Simulation summary

| Compound | Symmetry | System | Functional | Remark | Result |
|---|---|---|---|---|---|
| PbS2 | Pnnm | - | hybrid DFT (HSE06) | - | median energy of the optical transitions 4.902 eV |
| Y2Cd5Mg5 | Pmma | 2:2 superlattice | DFT (r2SCAN) | - | density 5.131 g/cm³; mean distance to the nearest neighbour 3.033 Å; lattice constant a 12.98 Å; lattice constant b 4.738 Å; lattice constant c 9.063 Å; mean distance from Mg to its 12 nearest neighbours 3.215 Å |
| Ca2ZrSiO6 | P4/mmm | 2 + 2 superlattice | hybrid DFT (HSE06) | - | volume 11.6 Å³/atom |
| Y2RuZnB | P4/mmm | - | MACE-MPA-0 (machine-learned potential) | - | bulk modulus 78 GPa |
| Cu2Al2Rh | P4/n | 2:2 superlattice | DFT (r2SCAN) | - | volume 13.1 Å³/atom |
| La2Y2Mg2AlGa | Pma2 | 2 + 2 superlattice | revTPSS | doubtful: it includes the strain energy of another functional's geometry | formation energy -0.31 eV/atom |
| Ca2Al4SnGe | Cmmm | - | DFT (r2SCAN) | - | formation energy -0.16 eV/atom |
| Zn2Mg2S2SeTe | Pmm2 | 1:1 superlattice | AM05 | - | volume 24.7 Å³/atom |
| MgZrNi4 | F-43m | - | HISS | - | calculated band gap 0.00 eV |
| IrRuLaAsSi | P4mm | 1:1 superlattice | DFT-PBEsol | - | formation energy -0.89 eV/atom |
| Pd6CuAuIn2 | C2 | 1 + 1 superlattice | MACE-MPA-0 (machine-learned potential) | - | volume 16.3 Å³/atom |
| Cd3Y | Fm-3m | - | M11-L | - | density of states within about 0.4 eV of the Fermi level 0.307 states/eV per atom |
| Zn2CdMgSe4 | Pmm2 | - | PET-OMAD-S (machine-learned potential) | - | shear modulus (Hill average) 19.17 GPa; Young's modulus (Hill average) 51.49 GPa; Poisson's ratio (Hill average) 0.343; longitudinal speed of sound in a polycrystal 4.043 km/s; transverse speed of sound in a polycrystal 1.976 km/s; elastic Debye temperature 227.0 K |
| antiperovskite Ba3SnO | Pm-3m | - | hybrid DFT (HSE06) | - | calculated band gap 0.00 eV |
| CsGeClBr2 | P4mm | - | MACE-MPA-0 (machine-learned potential) | - | formation energy -1.34 eV/atom |
| HgCuZn6Mn2Zr2 | R3m | 2:2 superlattice | DFT-PBEsol | - | net magnetic moment 0.25 μB/atom |
| CdMgSe2 | I-42d | - | MGGAC | - | mean electron effective mass 0.22 m_e |
| CdLaCsS3 | Cmcm | - | AM05 | doubtful | hole mass (harmonic mean over directions) 1.250 m_e |
| PtFeNb2Ta2 | Cmmm | 2:2 superlattice | DFT-PBEsol | - | density of states within about 0.4 eV of the Fermi level 1.036 states/eV per atom; shear modulus (Hill average) 65.55 GPa; Young's modulus (Hill average) 179.6 GPa; Poisson's ratio (Hill average) 0.370; longitudinal speed of sound in a polycrystal 4.840 km/s; transverse speed of sound in a polycrystal 2.196 km/s |
| Cu6PtNi | P4/nmm | 2:2 superlattice | BLYP | doubtful: it includes the strain energy of another functional's geometry | formation energy -0.03 eV/atom |
| InSb2Se | - | two-dimensional (2D) nanosheet, bilayer, parallel stacking, Sb over Se | mBEEF | doubtful | work function 5.55 eV |
| Fe6SiGe | P-4m2 | 2 + 2 superlattice | PBEsol+DMFT | - | calculated band gap 0.00 eV |
| CuKC2 | P4/mmm | - | DFT (LDA) | doubtful: it includes the strain energy of another functional's geometry | formation energy 0.54 eV/atom |
| ScRbS2 | R3m | - | revTPSS | - | mean electron effective mass 0.78 m_e |